RPBE run on trigonal ScIn2Al3N6 (space group P3m1, No. 156) (remark: doubtful: it includes the strain energy of another functional's geometry) finished: formation energy referenced to the P3m1 phases of InAlN2 and ScAlN2 = 2.121 meV/atom